Computed values

With GGA-PBEsol, we obtain for a gold adatom on tungsten (211) a distance to the nearest W atom (at its lowest site) of 2.64 Å, a height above the clean surface's outermost atom (at its lowest site) of 1.39 Å, a Bader charge (at its lowest site) of -0.65 e and a magnitude of its Hirshfeld spin moment (at its lowest site) of 0.00 μB.
With LAK on r2SCAN geometries, we obtain for a Zn atom (bonded to 4 O; 2.46 Å from the defect) at an O vacancy holding two H (charge +2; as one H on metal and a hydroxyl; the missing O was bonded to 1 Ga and 3 Zn; nearest metals Ga at 1.7 Å, Zn at 2.1 Å, Zn at 2.1 Å, Zn at 2.3 Å and Zn at 3.4 Å) in amorphous gallium zinc oxide with an atomic Ga:Zn ratio of 1:5 (remark: such values missed their lab check; a learned potential made the glass) a quadrupole coupling C_Q of ⁶⁷Zn of -23.9 MHz.
With HSE06 ΔSCF on r2SCAN+rVV10 geometries, we obtain for a Cl atom (in Cl2HOSi; bonded to Si; one of 2 alike) of the adsorbed product of the step O-SiCl3* + H2O → O-SiCl2(OH)* + HCl (earlier: SiCl4 binds at O-H and loses Cl as HCl) on amorphous InGaZnO4 with 6.9 OH per nm² (coverage 0.86 per nm²) (remark: its lab check passed, but had no case like this; one small patch, and a learned potential made the glass; the surface is metastable, as it has a lower form; the product may have lower forms) a core-level Cl 2p3/2 binding energy (from the vacuum level of the adsorbate-free surface, calibrated to one measured line) of 205.08 eV.
Calculations on the elementary step N2H4* → 2 NH2* over Mo(321) in the presence of 1.8 coadsorbed acac ligands per nm² (1.67 nm² cell, acac: acetylacetonate) with optB88-vdW//rev-vdW-DF2 (remark: the same calculation in rev-vdW-DF2 missed its lab check on clean surfaces' barriers; the layer has a lower arrangement that the search missed; the clean surface's cell may differ in width) yield an energy of the transition state less that on the clean surface, both relative to the gas of 0.09 eV.
With ωB97M-V//r2SCAN+rVV10 with a CCSD(T) cluster correction, we obtain for the etch step (*N)2(*NH)SiF + HF(g) + NH3(g) → (*N)(*NH)SiF2 + *NH + NH3(g) (HF breaking the Si-N back bond (to *N), with NH3 as the proton's relay) on β-Si3N4(0001) with a NH2 coverage of 6.0 nm⁻² and a NH coverage of 6.0 nm⁻² (1.50 nm² supercell) (remark: not checked against measurements) a reaction energy (from the separated reactants to the separated products) of 0.16 eV and a reaction energy (from the separated reactants to the adsorbed products, before desorption) of -0.06 eV.
With r2SCAN meta-GGA, we obtain for hydrogen in an interstitial position adjacent to a calcium atom occupying a hafnium lattice site in monoclinic HfO2 (P21/c, monoclinic) (M_tot = 1 μ_B at q = -2, M_tot = 0 μ_B at q = -3, metastable state at q = -2) (remark: one charge is never the lowest (negative U); the pair isn't bound at some charges; such barriers missed their lab check, and real ones can be far lower) a classical capture barrier from the configuration-coordinate curves (electron capture at charge -2) of 0.00 eV and a Marcus capture barrier (electron capture at charge -2) of 0.03 eV.
With r2SCAN+rVV10, we obtain for orthorhombic Pca2_1 Hf0.5Zr0.5O2:Sr (3.12% of cation sites) with compensating vacancies on 1.56% and additional uncompensated vacancies on 3.12% of the O sites (σ = 0, Zr16Hf15SrO61 SQS (one configuration), monodomain, direction 1 = longest axis, direction 3 = +P defined from the fluorite structure) (remark: not checked against measurements) an elastic constant C11 of 359 GPa, an elastic constant C22 of 376 GPa, an elastic constant C33 of 365 GPa, an elastic constant C23 of 126 GPa, an elastic constant C13 of 116 GPa and an elastic constant C12 of 145 GPa.
With LAK on r2SCAN geometries, we obtain for a Ga atom (bonded to 4 O at 1.84 to 1.91 Å) in amorphous In-Ga-Zn oxide (In:Ga:Zn = 1:3:2) (defect-free, quenched sample 8) (remark: such values missed their lab check; a learned potential made the glass) a quadrupole coupling C_Q of ⁷¹Ga of 18.2 MHz.
Calculations on the band of the bend of OH bonded to Hf and Si (one mode per cell) at the reacting site before the step O-HfI3* + NH3 → O-HfI2(NH2)* + HI (earlier: HfI4 binds at O-H and loses I as HI) on hydroxylated (101) face of α-cristobalite SiO2 with 4.9 OH nm⁻² present as single silanols (1.6 nm² surface cell) with rev-vdW-DF2 (remark: such values missed their lab check in r2SCAN+rVV10) yield a harmonic wavenumber of 1130 cm-1.
With HSE06 ΔSCF on r2SCAN geometries, we obtain for a beryllium atom occupying a boron lattice site adjacent to antisite arsenic on the boron sublattice in c-BAs (charge -1, atom: As with 4 As at 2.38 to 2.43 Å, part of the defect) (remark: such values missed their lab check; one k-point can split like atoms by about 0.3 eV) a core-level As 3d binding-energy shift (relative to the perfect crystal) of -0.67 eV.
With HSE06 on r2SCAN geometries, we obtain for an O atom (bonded to 1 In, 1 Ga and 1 Zn; 2.91 Å from the defect) at an O vacancy (charge +2; the missing O was bonded to 1 Ga and 2 Zn; nearest metals Zn at 2.3 Å, Zn at 2.4 Å, Ga at 2.5 Å, Zn at 2.9 Å and Ga at 3.0 Å) in amorphous In-Ga-Zn-O (In:Ga:Zn = 1:3:6) (remark: such values missed their lab check; a learned potential made the glass) a quadrupole coupling C_Q of ¹⁷O of 5.83 MHz.
Calculations on Ce-substituted Pca2₁ ZrO2, 6.25% of cation sites (biaxially strained (+1%) (111) film, single Zr30Ce2O64 SQS, coherent polarization reversal, O-crossing path through Pbcm (cation planes traversed)) with r2SCAN+rVV10 (remark: this method missed its lab check; real films switch at far lower fields) yield an intrinsic coercive field from the path's steepest slope (forward) of 13.8 MV/cm and an intrinsic coercive field from the path's steepest slope (backward) of 13.9 MV/cm.
With transition-state theory on r2SCAN+rVV10 with PBEsol's prefactor, we obtain for a single Co adatom on one pseudomorphic layer of Cu grown on Rh(111) (remark: not checked against measurements; the slab's magnetism may be an artefact; the added element's arrangement is assumed; the prefactor is assumed, and may be tenfold off) a rate per path of exchange with a surface atom (25 °C) of 5600 s⁻¹, a rate per path of exchange with a surface atom (100 °C) of 310000 s⁻¹, a rate per path of exchange with a surface atom (250 °C) of 3.1e+07 s⁻¹ and a rate per path of exchange with a surface atom (400 °C) of 4e+08 s⁻¹.
Calculations on an O atom (bonded to 2 In and 2 Zn; 2.50 Å from the defect) at an O vacancy with one H 2.3 Å away (charge -1; as H on metal; the missing O was bonded to 3 In and 1 Ga; the metals nearest to the vacant site are Ga at 1.8 Å, In at 2.1 Å, In at 2.3 Å, In at 2.7 Å and Zn at 3.0 Å) in amorphous In-Ga-Zn-O (In:Ga:Zn = 3:1:2) with LAK on r2SCAN geometries (remark: such values missed their lab check; a learned potential made the glass; the structure isn't a minimum in HSE06; it may ionize in a larger cell; metals trap two of the electrons, and in HSE06 such forms are almost never as stable as charge +1) yield a quadrupole coupling C_Q of ¹⁷O of 1.46 MHz.
Calculations on the reaction Zr* + 4 F* + 3 Hdmae(g) → ZrF(dmae)3(g) + 3 HF(g) (dmae = 2-dimethylaminoethoxide) at the added Zr atom (originally bonded to 6 F) on β-ZrF4(100) with one added ZrF4 unit (1.54 nm² supercell) with rev-vdW-DF2//r2SCAN+rVV10 (remark: r2SCAN+rVV10 missed its lab check on which materials etch) yield an overall reaction energy per atom removed of 1.58 eV.
Calculations on Pd migration by the interstitial mechanism in MgO (Fm-3m) (path: the lowest for long-range travel, charge 0) with GGA-PBEsol (remark: not checked against measurements) yield a lowest principal value of the saddle's elastic dipole less the ground state's orientation average (positive if it expands the crystal) of -3.4 eV, a middle principal value of the saddle's elastic dipole less the ground state's orientation average (positive if it expands the crystal) of -0.2 eV and a highest principal value of the saddle's elastic dipole less the ground state's orientation average (positive if it expands the crystal) of 4.8 eV.